DFT results

| crystal | symmetry | system | method | remark | result |
|---|---|---|---|---|---|
| perovskite YTiO₃ | Pnma, orthorhombic | - | GGA-PBEsol | doubtful: it includes the strain energy of another functional's geometry | energy of formation -3.33 eV/atom |
| BiSbSeTe2 | R3m | sheet, 3 layers | PBE+D3(BJ) | doubtful | electron affinity 4.44 eV |